1. Ba2HfZrO6 [Fm-3m]: DFT-r2SCAN theoretical density 7.22 g cm⁻³, formation energy ΔE_cp relative to the most competing phases 0 meV atom⁻¹, cohesive energy per atom 6.94 eV atom⁻¹
2. RbSn2IBr4 [I4/mcm]: r2SCAN+rVV10, averaged at 300 K average effective mass of holes 1.41 mₑ